DFT results

| crystal | symmetry | functional | result | measured |
|---|---|---|---|---|
| Mn5B2As | I4/mcm | DFT (PBE) | volume 10 Å³/atom | - |
| 2H-AlAuO2 | P63/mmc | MACE-MPA-0 (machine-learned potential) | formation energy -2.0 eV/atom | - |
| WSnLi2S6 | R3 | DFT (PBE) | formation energy -0.6 eV/atom | - |
| rhombohedral Sb | R-3m | PET-MAD-S 1.6 (machine-learned potential) | bulk modulus 34 GPa | bulk modulus = 38.3 GPa (298 K) |